First-principles data

crystal & case & functional & remark & IAO atomic charge of zirconium in the electronic ground state [e] \\
\hline
amorphous Hf$_{0.5}$Zr$_{0.5}$O$_2$ on an amorphous SiO$_2$ substrate & Zr atom (bonded to 6 O at 1.99 to 2.58 Å; 5.7 Å into the amorphous Hf0.5Zr0.5O2 from the interface) in a stack & HSE06 & one small model of the interface & 1.60 \\